DFT results

Calculations on the reaction MoO2Br2* → MoOBr2* + O* on Mo(111) with RPBE//rev-vdW-DF2 (remark: it probably has a faster way to split) yield an Ea from the adsorbed reactant of 0.58 eV and a transition-state energy referenced to the vapor-phase reactant of -3.94 eV.

With HSE06 on r2SCAN+rVV10 cells, we obtain for amorphous TiSi2O6 (remark: a learned potential made the glass) a calculated E_gap with localized tail states counted of 5.08 eV.

With r2SCAN+rVV10, we obtain for MoCl5 adsorbed on a full inhibitor layer of trimethoxy(phenyl)silane (bound by SiPh(OMe)3 + H* → SiC8H11O2* + CH4O; 2.1 per nm²), less one molecule per cell, on amorphous SiO2 with 4.1 OH/nm² (supercell area of 1.45 nm²) (remark: one patch of a glass that a learned potential made; the reference layer relaxed to a lower form; the slab has a lower form) a shortest distance from the molecule's Mo to the surface's O of 2.26 Å, a z(Mo, precursor) − z(top heavy atom, undisturbed layer) of -2.8 Å and a net molecular charge in the adsorbed state (Bader partitioning) of -0.10 e.

Calculations on Os solute atom at an Ru lattice site near the I1 SF on (0001) of hexagonal elemental ruthenium (Ru) [P63/mmc, no. 194] with PBEsol on r2SCAN geometries (remark: not checked against measurements) yield an E_seg at the site nearest the fault plane, negative for binding of 0.009 eV and a minimum segregation energy among sites near the fault, negative if attractive of -0.006 eV.

Calculations on interstitial F at the coincidence interface of Al-terminated θ-CuAl2(001) with TiN(001) (A = 0.72 nm² per solute, coincidence lattice of 1:4 surface meshes, azimuthal rotation 0°, TiN strained by 0.3% and 0.3%) with r2SCAN (remark: not checked against measurements; an idealized interface, with no sites tried inside the TiN) yield a minimum segregation energy over all sites, referenced to an interstitial site in bulk CuAl2 (negative = attractive) of -0.88 eV.

With scalar-relativistic ωB97M-V, we obtain for the Ne–Sr pair (neutral atoms, isolated) (lowest-energy electronic solution found, vs. two non-interacting atoms) (remark: not checked against measurements) a two-body interaction energy at 0.2 Å separation of 7319.6 eV, a two-body interaction energy at 0.25 Å separation of 4611.0 eV, a two-body interaction energy at 0.3 Å separation of 3024.0 eV, a two-body interaction energy at 0.35 Å separation of 2060.5 eV, a two-body interaction energy at 0.4 Å separation of 1457.8 eV and a two-body interaction energy at 0.45 Å separation of 1067.6 eV.

With ωB97M-V//ωB97X-D3(BJ), we obtain for the gas-phase dissociative ionization e⁻ + TeMe → Te⁺ + CH3 + 2 e⁻ (remark: not checked against measurements) a thermochemical reaction threshold ΔE(0 K) of 11.26 eV.

Calculations on layered hexagonal (held flat) GaN with Sc on 58.3% of the cation sites (stress-free, one quasi-random Sc28Ga20N48 cell) with HSE06 on r2SCAN+rVV10 geometries (remark: not checked against measurements) yield a ΔE_VBM with respect to the wurtzite phase (aligned at anion sites) of 0.58 eV and a conduction band minimum relative to that of the wurtzite phase, anion-aligned of -0.44 eV.

With LAK, we obtain for tetragonal Ir2LaB2C [I4/mmm, no. 139] (at the r2SCAN equilibrium geometry) a product of bulk resistivity and electron mean free path for current along a, with constant mean free path of 11.2 ×10⁻¹⁶ Ω m², a c-axis ρ₀λ figure of merit in the constant-mean-free-path approximation of 18.5 ×10⁻¹⁶ Ω m² and a resistivity scaling figure of merit ρλ (constant-λ approximation, from orientation-averaged σ) of 12.9 ×10⁻¹⁶ Ω m².

Calculations on gaseous WF4(NH2) (name: amidotetrafluorotungsten) with binary-encounter-Bethe (BEB) theory on Hartree-Fock orbitals with an ωB97M-V threshold (remark: not checked against measurements; Hartree-Fock's electronic state may differ from DFT's) yield a total electron-impact ionization cross section at 10 eV of 0.0460 Å², a total electron-impact ionization cross section at 12 eV of 0.148 Å², a total electron-impact ionization cross section at 15 eV of 0.384 Å², a total electron-impact ionization cross section at 20 eV of 1.27 Å², a total electron-impact ionization cross section at 30 eV of 4.22 Å² and a total electron-impact ionization cross section at 50 eV of 7.44 Å².

Calculations on zb-GaN with 6.25% of the cations replaced by Zn and 2.08% of the N sites left vacant for charge compensation (σ = 0, single SQS configuration, Ga45Zn3N47) with r2SCAN (remark: not checked against measurements) yield a unit-cell edge length a of 4.514 Å.

With r2SCAN with HSE06 band edges, we obtain for P on Y's site in YAG (Y3Al5O12) [Ia-3d] (remark: a further charge may be stable) a max. stable charge state q of 2 e and a lowest stable defect charge state of 0.00 e.

With ωB97M-V/SMD//B3LYP-D4, we obtain for the aqueous cleavage of the Si-N bond of Si(OPO(OH)2)(OH)2-NHSiH3 (a cluster model of nitride in phosphoric acid) by OH⁻ (1 M etchant, 3 more waters treated explicitly, associative channel) (remark: this method missed its lab check) an electronic energy of the entrance-channel complex relative to the separated-reactant asymptote of -173.0 kJ mol⁻¹, a TS1 electronic energy relative to infinitely separated reactants (Si-O bond forming, H transferring) of -118.2 kJ mol⁻¹, an electronic energy ΔE of the addition intermediate referenced to the free reactants of -185.5 kJ mol⁻¹, an electronic energy change from the isolated reactants to transition state 2 (Si-N bond dissociation) of -160.3 kJ mol⁻¹ and an Eel(product complex) − Eel(separated reactants) of -198.2 kJ mol⁻¹.

With PBEsol on r2SCAN+rVV10 geometries, we obtain for an Sc_Ga–Sc_Ga complex at the 180° (10-10) DW in wurtzite-phase GaN (zigzag IDB* with a defect of charge 0 per 99 Å² of wall, located at (0.333, 0.667, 0) and (-0.667, -0.333, 0) in non-polar parent coordinates) (remark: not checked against measurements) a binding energy of the defect to the domain wall, positive for attraction of 0.115 eV and an energy difference between the two domains (absolute value) of 0.001 eV.

With PBEsol (partly with r2SCAN force constants) + T-matrix and Boltzmann transport, we obtain for In on Ga's site in β-Ga2O3 [C2/m] (octahedral Ga site, neutral, 1e20 defects/cm³, averaged over directions) (remark: the same calculation in r2SCAN missed its lab check) a κ_lat at room temperature with the defects modeled as pure mass disorder of 16.3 W/(m K) and a κL (300 K, defect IFC perturbation only) of 16.2 W/(m K).

Calculations on the removal of one surface atom as SiH(g) on Si(111) with a full layer of H, one on each top Si atom (cell area 1.15 nm²) with rev-vdW-DF2//r2SCAN+rVV10 (remark: not checked against measurements; an upper bound) yield an energy cost of removal at the easiest site found, with any ligands abstracted from the surface of 6.39 eV.